First-principles data

## Ag2CuGeO4 (C2/m), temperature: 300
HSE06 results
Γ_4ph/Γ_total of heat-carrying modes (300 K, BTE, HSE06): 15.8 %
κ-weighted median phonon MFP (HSE06, BTE, 300 K): 31.2 nm

## La3P2Te (No. 164)
r2SCAN results
smallest eigenvalue of the plasma frequency tensor: 1.58 eV
intermediate principal plasma energy normalized to the largest: 1
solar absorptance of a flat surface: 67 %
visible light transmittance of a film 10 nm thick: 56 %
−Re(ε)/Im(ε) at a wavelength of 633 nm: 0.00
633 nm reflectivity: 26 %

## CaHgO2 (No. 166)
HSE06 with spin-orbit coupling where it matters, over all directions results
CBM effective mass: 0.69 m0

## CuGaSnS4 (No. 74)
HSE06 results
calculated bandgap: 1.46 eV

## Li2SrSnTe4 (No. 121)
PBEsol, with the gap widened to HSE06's results
optical dielectric constant ε_∞ with the gap opened to match HSE06: 6.8
static dielectric constant with the band gap corrected to the HSE06 value: 13.3

## Li2MgO2 (No. 164)
G₀W₀@r2SCAN results
calculated direct–fundamental quasiparticle gap difference (G₀W₀, electron–hole interaction neglected): 0.00 eV

## GaGeSb (No. 164)
r2SCAN+rVV10 results
K_0: 58 GPa

## Sr5Nb2O10 (No. 36), (100) surface plane
r2SCAN results
surface energy per unit area: 0.77 J m⁻²

## Lu2NiSn2 (No. 12)
r2SCAN+rVV10 results
shear modulus: 41 GPa
modulus of elasticity in tension: 107 GPa

## AlGeO3 (P-31m)
r2SCAN results
lattice thermal conductivity along the a axis at 300 K from the Boltzmann transport equation with r2SCAN: 50.61 W m⁻¹ K⁻¹
b-axis lattice thermal conductivity at 300 K from the Boltzmann transport equation with r2SCAN: 50.61 W m⁻¹ K⁻¹
lattice thermal conductivity along the c axis at 300 K (BTE, r2SCAN): 33.20 W m⁻¹ K⁻¹
phonon mean free path at which the normalized cumulative κ_L reaches 0.5 (BTE with r2SCAN, T = 300 K): 208.8 nm
isotope-pure κ_ph at T = 300 K, averaged over directions (BTE, r2SCAN): 46.49 W m⁻¹ K⁻¹
4ph scattering rate Γ_4ph normalised by the total rate for heat-carrying modes at 300 K (BTE with r2SCAN force constants): 1.6 %

## MgAs2 (C2/m)
time-dependent r2SCAN results
main peak position of the TDDFT energy-loss function: 17.1 eV

## GaN
HSE06 results
calculated direct band gap: 3.21 eV
crystallographic density D_x: 6.11 g/cc
lab value: band gap = 3.44 eV (2H, direct), density = 6.1 g/cm³ (298 K)